DFT results

When the vacancy–Al complex (Va_O–Al_Si) in alpha-quartz SiO2 [P3_221, #154] (charge 0, spin 1/2, about C1 symmetry, nucleus: O with 1 Si at 1.60 Å and 1 Al at 1.69 Å, 3.93 Å from the atom with the most spin) is calculated with HSE06 (remark: this charge is never the stable one), the ¹⁷O A-tensor eigenvalue of smallest magnitude is -11.8 MHz, the intermediate-magnitude principal value of the ¹⁷O hyperfine tensor is -11.9 MHz, the largest-magnitude principal value of the ¹⁷O hyperfine tensor is -18.7 MHz and the core contribution to the ¹⁷O Fermi contact term is 1.46 MHz.
We ran HSE06 on the N–C complex (N_O–C_O) in monoclinic HfO2 [P2_1/c, #14] (charge +2, spin 1/2, on the O site with 3 Hf at a mean 2.08 Å and the O site with 3 Hf at a mean 2.08 Å, about C1 symmetry, nucleus: O with 4 Hf at 2.11 to 2.32 Å, 3.52 Å from the atom with the most spin) and found that its ¹⁷O A-tensor eigenvalue of smallest magnitude is -4.52 MHz, its intermediate-magnitude principal value of the ¹⁷O hyperfine tensor is -4.55 MHz, its largest-magnitude principal value of the ¹⁷O hyperfine tensor is -9.55 MHz and its core contribution to the ¹⁷O Fermi contact term is 1.12 MHz.